LC-ωPBE-D3(BJ)/SMD//B3LYP-D4 with no outer waters gives the aqueous-phase ligand exchange between [Si(OH)4] and C4H6O6 yielding [Si(C4H5O6)(OH)3] + H2O (ligand, in any protonation state: L-tartrate) (remark: not checked against measurements, and ωB97M-V/SMD's mean absolute error on binding constants is 8.1 log units) a decadic logarithm of Keq at 25 °C of -1.7.